First-principles data

1. Gd3NTe3 (space group Pnma): r²SCAN+rVV10 (remark: the magnetic order is undecided) net moment 1.00 μB per atom
2. Ho5Sc3Ir2Al2 (space group F-43m): r2SCAN density 8.19 g/cm³, energy above competing phases 39 meV/atom, states at Fermi level 0.50 per eV per atom
3. Rb2Co3Ni6In6Sn5 (space group R-3m): r²SCAN+rVV10 (remark: the magnetic order is undecided) net moment 0.23 μB per atom
4. LaSiAsO$_{6}$ (space group P312, trigonal): HSE06 calculated band gap 6.18 eV
5. Ag3InF6 (space group P-31c): HSE06 calculated band gap 2.69 eV
6. (310) Ta$_{4}$Ni$_{4}$In$_{3}$Ga surface (space group P-43m, cubic), without spin polarization: PBEsol (remark: may be polar) surface energy 2.36 J/m²
7. CaCoSi (space group P4/nmm): r2SCAN largest atomic moment 0.88 μB, magnetisation 0.00 T, size of the spin polarisation at Fermi level 0.00 %, lead of parallel spins over the best other order -24 meV per magnetic atom
8. Ce$_{3}$Ge$_{2}$Si (space group Cmcm, orthorhombic): r2SCAN energy of formation -0.82 eV per atom
9. Al$_{4}$Si$_{33}$C$_{36}$ (space group P1, triclinic): r²SCANh calculated band gap 2.97 eV
10. K₃SrCaY₃Mn₄O₁₆ (space group P2₁/m, #11): HSE06 calculated band gap 2.25 eV
11. TiWC$_{2}$ (space group P6$_{3}$/mmc, hexagonal), isolated Cu impurity: r2SCAN heat of solution of Cu 4.00 eV, heat of solution of Cu at saturation 4.00 eV, change of volume by one atom of Cu -0.1 Å³, excess of the heat at saturation over that from the element 0.00 eV
12. Li2MgSe2 (space group P42/nmc), (101) surface: r²SCAN+rVV10 surface energy 0.51 J/m²
13. Rb3Ac2AuS4 (space group P2/m): r2SCAN volume 34.6 Å³ per atom
14. TiFeCoAl (space group F-43m), neutral Co vacancy: r2SCAN change of the net moment by a vacancy 1.41 μB
15. TbPtGa (space group Pnma, orthorhombic): r2SCAN shear modulus 31 GPa, Young's modulus 87 GPa
16. CsHf$_{6}$N$_{8}$ (space group P-3m1, trigonal): r²SCAN+rVV10 energy of formation -1.78 eV per atom
17. Hf$_{3}$Ni$_{4}$Si$_{4}$ (space group Immm, orthorhombic): r2SCAN net moment 0.00 μB per atom
18. LiCaLaWO6 (space group Pc): HSE06 calculated least direct gap 4.86 eV
19. Chevrel-phase YbMo$_{6}$S$_{8}$: r2SCAN shear modulus 32 GPa, Young's modulus 84 GPa
20. BaRh2Se4 (space group P21/m), (101) surface: r2SCAN (remark: may be polar) surface energy 0.64 J/m²
21. CaFeB4 (space group Pbam): r2SCAN shear modulus 184 GPa, Young's modulus 414 GPa
22. antifluorite K$_{2}$S: HSE06 calculated band gap 3.36 eV
23. Cu$_{4}$Mg$_{8}$Al$_{3}$GeSe$_{16}$ (space group Cm, monoclinic): r²SCANh energy of formation -1.06 eV per atom
24. (0001) CoZn$_{3}$ surface (space group P6$_{3}$/mmc, hexagonal), slab: large: RPBE adsorption energy of H by RPBE -0.14 eV, adsorption energy of CH3 by RPBE 1.13 eV, adsorption energy of H less that of CH3 by RPBE -1.27 eV
25. Hf$_{2}$ZrTi$_{2}$Os$_{5}$Ir$_{5}$Al$_{5}$ (space group C2, monoclinic): r2SCAN energy of formation -0.91 eV per atom
26. Ta2Ru (space group P4/mmm): a learned potential, on a structure that the potential relaxed and DFT didn't volume by a learned potential, on a structure that it relaxed and DFT didn't 16.37 Å³ per atom, formation energy by a learned potential, on a structure that it relaxed and DFT didn't -0.305 eV per atom, energy above rivals by a learned potential, on a structure that it relaxed and DFT didn't 26 meV per atom
27. Zr3H5 (space group C2/m): r2SCAN net moment 0.00 μB per atom
28. KBa$_{7}$Ni$_{9}$Ru$_{3}$Zn$_{4}$GeAs$_{15}$ (space group Pmm2, orthorhombic): r2SCAN energy above competing phases 33 meV/atom, cohesive energy 3.93 eV/atom, states at Fermi level 0.52 per eV per atom
29. KNaLiBiO4 (space group P2/c), (010) surface, against: water: band alignment in G0W0 (on r²SCAN's bands) ionisation energy by G0W0 6.07 eV, electron affinity by G0W0 2.59 eV, margin for making hydrogen at pH 7 by G0W0 1.43 eV, margin for making oxygen at pH 7 by G0W0 0.82 eV, limiting margin for splitting neutral water by G0W0 at the most stable face 0.82 eV
30. Ni4In2RhRuO12 (space group R3): r2SCAN energy of formation -1.24 eV per atom
31. Nd$_{28}$C$_{2}$O$_{41}$ (space group P-1, triclinic), neutral Nd vacancy ($\mathrm{V_{Nd}}$), Nd-rich chemical potentials: r2SCAN defect formation energy 7.68 eV
32. LiMoO$_{2}$ (space group Pmmn, orthorhombic): r²SCAN+U volume 10.2 Å³ per atom